Computed values

[r2SCAN] Y₂MnRh₃ (space group R-3m): resistivity–mean free path product along the worst axis = 23.4 ×10⁻¹⁶ Ω m²